{"compound": "cubic SrLu2O4 (strontium lutetium oxide)", "space_group": "Fd-3m, cubic", "method": "r²SCAN + SOC", "valence-band spin splitting Δ_v [meV]": 0.00, "valence-band spin-splitting coefficient α [eV Å]": 0.00, "spin-orbit-induced spin splitting in the conduction band [meV]": 0.00, "spin-splitting coefficient α_CB [eV Å]": 0.00}
{"compound": "orthorhombic P3 Rb2", "space_group": "Fddd, orthorhombic", "method": "r²SCAN + SOC", "valence-band spin splitting Δ_v [meV]": 0.00, "valence-band spin-splitting coefficient α [eV Å]": 0.00, "spin-orbit-induced spin splitting in the conduction band [meV]": 0.00, "spin-splitting coefficient α_CB [eV Å]": 0.00}
{"compound": "tetragonal Sn1 Sr3 Te4", "space_group": "P4/mmm, tetragonal", "method": "r²SCAN + SOC", "valence-band spin splitting Δ_v [meV]": 0.00, "valence-band spin-splitting coefficient α [eV Å]": 0.00, "spin-orbit-induced spin splitting in the conduction band [meV]": 0.00, "spin-splitting coefficient α_CB [eV Å]": 0.00}
{"compound": "triclinic Cs1 Se3 Sn1", "space_group": "P-1, triclinic", "method": "r²SCAN + SOC", "valence-band spin splitting Δ_v [meV]": 0.00, "valence-band spin-splitting coefficient α [eV Å]": 0.00, "spin-orbit-induced spin splitting in the conduction band [meV]": 0.00, "spin-splitting coefficient α_CB [eV Å]": 0.00}
{"compound": "NaTlF4", "space_group": "P4/mmm", "method": "r²SCAN + SOC", "valence-band spin splitting Δ_v [meV]": 0.00, "valence-band spin-splitting coefficient α [eV Å]": 0.00, "spin-orbit-induced spin splitting in the conduction band [meV]": 0.00, "spin-splitting coefficient α_CB [eV Å]": 0.00}
{"compound": "Lu2S3", "space_group": "Pnma", "method": "r²SCAN + SOC", "valence-band spin splitting Δ_v [meV]": 0.00, "valence-band spin-splitting coefficient α [eV Å]": 0.00, "spin-orbit-induced spin splitting in the conduction band [meV]": 0.00, "spin-splitting coefficient α_CB [eV Å]": 0.00}
{"compound": "monoclinic C6H14N4O4S", "space_group": "C2/c, monoclinic", "method": "r²SCAN + SOC", "valence-band spin splitting Δ_v [meV]": 0.00, "valence-band spin-splitting coefficient α [eV Å]": 0.00, "spin-orbit-induced spin splitting in the conduction band [meV]": 0.00, "spin-splitting coefficient α_CB [eV Å]": 0.00}
{"compound": "tetragonal Cl6 In1 Na1 Tl2", "space_group": "I4/m, tetragonal", "method": "r²SCAN + SOC", "valence-band spin splitting Δ_v [meV]": 0.00, "valence-band spin-splitting coefficient α [eV Å]": 0.00, "spin-orbit-induced spin splitting in the conduction band [meV]": 0.00, "spin-splitting coefficient α_CB [eV Å]": 0.00}
{"compound": "Ce(AsO4)Cl", "space_group": "C2/m", "method": "r²SCAN + SOC", "valence-band spin splitting Δ_v [meV]": 0.00, "valence-band spin-splitting coefficient α [eV Å]": 0.00, "spin-orbit-induced spin splitting in the conduction band [meV]": 0.00, "spin-splitting coefficient α_CB [eV Å]": 0.00}
{"compound": "monoclinic C9H14ClN3O3", "space_group": "P2_1, monoclinic", "method": "r²SCAN + SOC", "valence-band spin splitting Δ_v [meV]": 3, "spin-orbit-induced spin splitting in the conduction band [meV]": 0.00}
{"compound": "triclinic C8H12Cl6N6O2Sn", "space_group": "P-1, triclinic", "method": "r²SCAN + SOC", "valence-band spin splitting Δ_v [meV]": 0.00, "valence-band spin-splitting coefficient α [eV Å]": 0.00, "spin-orbit-induced spin splitting in the conduction band [meV]": 0.00, "spin-splitting coefficient α_CB [eV Å]": 0.00}
{"compound": "monoclinic Cl1 La1 O4 Se1", "space_group": "C2/m, monoclinic", "method": "r²SCAN + SOC", "valence-band spin splitting Δ_v [meV]": 0.00, "valence-band spin-splitting coefficient α [eV Å]": 0.00, "spin-orbit-induced spin splitting in the conduction band [meV]": 0.00, "spin-splitting coefficient α_CB [eV Å]": 0.00}
{"compound": "orthorhombic Cl3 I1 Ta1", "space_group": "Immm, orthorhombic", "method": "r²SCAN + SOC", "valence-band spin splitting Δ_v [meV]": 0.00, "valence-band spin-splitting coefficient α [eV Å]": 0.00, "spin-orbit-induced spin splitting in the conduction band [meV]": 0.00, "spin-splitting coefficient α_CB [eV Å]": 0.00}
{"compound": "O3-sodium cobalt oxide", "space_group": "R-3m, rhombohedral", "method": "r²SCAN + SOC", "valence-band spin splitting Δ_v [meV]": 0.00, "valence-band spin-splitting coefficient α [eV Å]": 0.00, "spin-orbit-induced spin splitting in the conduction band [meV]": 0.00, "spin-splitting coefficient α_CB [eV Å]": 0.00}
{"compound": "tetragonal O12 Ra1 Sr3 Ti4", "space_group": "P4/mmm, tetragonal", "method": "r²SCAN + SOC", "valence-band spin splitting Δ_v [meV]": 0.00, "valence-band spin-splitting coefficient α [eV Å]": 0.00, "spin-orbit-induced spin splitting in the conduction band [meV]": 0.00, "spin-splitting coefficient α_CB [eV Å]": 0.00}
{"compound": "rhombohedral Ag3 S8 Sc3 Zr1", "space_group": "R-3m, rhombohedral", "method": "r²SCAN + SOC", "valence-band spin splitting Δ_v [meV]": 0.00, "valence-band spin-splitting coefficient α [eV Å]": 0.00, "spin-orbit-induced spin splitting in the conduction band [meV]": 0.00, "spin-splitting coefficient α_CB [eV Å]": 0.00}
{"compound": "In2O3", "space_group": "R3m", "method": "r²SCAN + SOC", "valence-band spin splitting Δ_v [meV]": 2, "spin-orbit-induced spin splitting in the conduction band [meV]": 0.00}
{"compound": "monoclinic Cu1 Hf1 Na1 S3", "space_group": "P2_1/m, monoclinic", "method": "r²SCAN + SOC", "valence-band spin splitting Δ_v [meV]": 0.00, "valence-band spin-splitting coefficient α [eV Å]": 0.00, "spin-orbit-induced spin splitting in the conduction band [meV]": 0.00, "spin-splitting coefficient α_CB [eV Å]": 0.00}
{"compound": "orthorhombic Cl1 Sb1 Se1", "space_group": "Pnma, orthorhombic", "method": "r²SCAN + SOC", "valence-band spin splitting Δ_v [meV]": 0.00, "valence-band spin-splitting coefficient α [eV Å]": 0.00, "spin-orbit-induced spin splitting in the conduction band [meV]": 0.00, "spin-splitting coefficient α_CB [eV Å]": 0.00}
{"compound": "trigonal Ba4 La1 Nb3 O15 Ti1", "space_group": "P3m1, trigonal", "method": "r²SCAN + SOC", "valence-band spin splitting Δ_v [meV]": 0.00, "spin-orbit-induced spin splitting in the conduction band [meV]": 0.00}
{"compound": "tetragonal Li2 Nb4 O13 Sr2", "space_group": "I4/mmm, tetragonal", "method": "r²SCAN + SOC", "valence-band spin splitting Δ_v [meV]": 0.00, "valence-band spin-splitting coefficient α [eV Å]": 0.00, "spin-orbit-induced spin splitting in the conduction band [meV]": 0.00, "spin-splitting coefficient α_CB [eV Å]": 0.00}
{"compound": "cubic Au1 Ba1 Ca1 Sb1", "space_group": "F-43m, cubic", "method": "r²SCAN + SOC", "valence-band spin splitting Δ_v [meV]": 19, "valence-band spin-splitting coefficient α [eV Å]": 0.72, "spin-orbit-induced spin splitting in the conduction band [meV]": 2}
{"compound": "HfGeTe4", "space_group": "Cmc21", "method": "r²SCAN + SOC", "valence-band spin splitting Δ_v [meV]": 6, "valence-band spin-splitting coefficient α [eV Å]": 0.28, "spin-orbit-induced spin splitting in the conduction band [meV]": 4}
{"compound": "hexagonal trirubidium antimonide", "method": "r²SCAN + SOC", "valence-band spin splitting Δ_v [meV]": 0.00, "valence-band spin-splitting coefficient α [eV Å]": 0.00, "spin-orbit-induced spin splitting in the conduction band [meV]": 0.00, "spin-splitting coefficient α_CB [eV Å]": 0.00}